Simulation summary

Q: What does r2SCAN+rVV10 give for Cs2PdI6 (space group I4/mmm)?
A: The total magnetic moment per atom is 0.00 μ_B/atom.

Q: What does DFT-r2SCAN give for ThIr2 (space group I-42d)?
A: The total magnetic moment per atom is 0.00 μ_B/atom.